First-principles data

1. monoclinic ZrO2 [P21/c], Ag on Zr's site, charge 0, spin 1/2, about C1 symmetry, nucleus: O with 3 Zr at 2.08 to 2.18 Å, 2.7 Å from the atom with the most spin: DD-PBE0 on HSE06 geometries (remark: a lower, rearranged state exists) isotropic ¹⁷O hyperfine coupling a -3.80 MHz, axial ¹⁷O hyperfine coupling b (A∥ = a + 2b) -4.42 MHz, quadrupole coupling eQVzz/h of ¹⁷O 0.99 MHz, net spin on the atom (in its Voronoi cell) 0.024 electrons